formula  symmetry  system  method  remark  result
Ba$_{2}$BiVO$_{6}$  Cmc2$_{1}$  -  r2SCAN  -  highest linear electro-optical (Pockels) coefficient 2.17 pm/V; (n³r)_max 14.2 pm/V; largest n³r divided by the dielectric constant along the field 1.17 pm/V
Sn2Se3  P-3m1  -  r2SCAN  -  highest phonon energy ħω_max 26 meV
AgSeF$_{6}$  P312  -  r2SCAN  has imaginary modes; without LO-TO splitting  highest optical phonon frequency at Γ 452 cm-1
LaAg$_{2}$O$_{4}$  C2/c  -  r2SCAN  -  centroid of the Ag-projected phonon DOS 173 cm-1; centroid of the La-projected phonon DOS 127 cm-1; centroid of the O-projected phonon DOS 379 cm-1
Pr(HF)(BF$_{4}$)$_{2}$F  P2$_{1}$/m  -  r2SCAN  -  Frohlich coupling strength for holes 18.2; average ħω_LO 50 meV
BeCdSn$_{2}$P$_{4}$  I$\bar{4}$  at 300 K  r2SCAN  -  single-grain lattice thermal conductivity κ$_{l}$ (a axis, 100 nm grain) 6.0 W/(m K); intragranular κ$_{lat}$ along the b axis (grain size 100 nm) 6.0 W/(m K); grain-interior phonon thermal conductivity parallel to c at 100 nm grain size 4.6 W/(m K)
V$_{2}$Cu$_{3}$Sb$_{4}$  P6$_{3}$/mmc  -  r2SCAN  -  vibrational Helmholtz free energy at 50 K 26 meV per atom; vibrational Helmholtz free energy at 100 K 21 meV per atom; vibrational Helmholtz free energy at 200 K -2 meV per atom; vibrational Helmholtz free energy at 298 K -36 meV per atom; vibrational Helmholtz free energy at 600 K -184 meV per atom; vibrational Helmholtz free energy at 1000 K -440 meV per atom
CaGa2TeO6  C2/c  electrons  HSE06 + spin-orbit coupling  -  maximum PF/τ at 300 K 12 ×10¹⁰ W/(m K² s); maximum PF/τ at 600 K 20 ×10¹⁰ W/(m K² s); maximum PF/τ at 900 K 25 ×10¹⁰ W/(m K² s)
Li4TiO4  Cmcm  -  r2SCAN  -  E$_{f}$ -2.58 eV per atom
Zr$_{2}$Ni$_{2}$InBi  I$\bar{4}$2d  -  r2SCAN  -  mean Zr on-site force constant 161 N/m; mean Ni on-site force constant 134 N/m; mean In on-site force constant 148 N/m; mean Bi on-site force constant 172 N/m
Yb$_{4}$OCl$_{6}$  P6$_{3}$mc  -  r2SCAN  signs depend on the cell's orientation  piezoelectric polarisation per unit strain, e$_{15}$ 0.04 C m⁻²; piezoelectric polarisation per unit strain, e$_{31}$ 0.04 C m⁻²; piezoelectric polarisation per unit strain, e$_{33}$ -0.11 C m⁻²
FeNi$_{3}$  I4/mmm  -  PBEsol  -  electronic mean free path λ at T = 300 K weighted by contribution to the current 70 nm; net majority-spin polarisation of the electric current 95 %
vacancy-ordered double perovskite Cs$_{2}$TiCl$_{6}$  -  -  r²SCAN and r²SCAN+rVV10  -  highest LO frequency of the IR-active modes 376 cm-1
Sc$_{2}$S$_{3}$  C2/m  at 600 K  r2SCAN  -  single-grain lattice thermal conductivity κ$_{l}$ (a axis, 100 nm grain) 2.3 W/(m K); intragranular κ$_{lat}$ along the b axis (grain size 100 nm) 2.2 W/(m K); grain-interior phonon thermal conductivity parallel to c at 100 nm grain size 1.9 W/(m K)
DyCuSn  P63/mmc  holes  r²SCAN + spin-orbit coupling  The undoped crystal's own electrons and holes change the coefficient by 10 μV/K or more up to 10²¹ per cm³ at 300 K, up to 10²¹ at 600 K and up to 10²¹ at 900 K, and the second set's often at heavier doping and lower temperature too. Those values, of which some even have their sign reversed, hang on the overlap, and on giving electrons and holes the same relaxation time. r2SCAN can close a real gap. In the DFT code and without spin-orbit coupling, HSE06 gives these bands no gap  thermoelectric power (TEP) at 600 K with doping of 1e+18 per cubic centimetre -7 uV/K; thermoelectric power (TEP) at 600 K with doping of 1e+19 per cubic centimetre -7 uV/K; thermoelectric power (TEP) at 600 K with doping of 1e+20 per cubic centimetre -7 uV/K; thermoelectric power (TEP) at 600 K with doping of 1e+21 per cubic centimetre -7 uV/K
CoPdF$_{6}$  R$\bar{3}$  -  r²SCAN+U  -  root-mean-square displacement of Co along one axis at 298 K 0.081 Å; root-mean-square displacement of Pd along one axis at 298 K 0.073 Å; root-mean-square displacement of F along one axis at 298 K 0.106 Å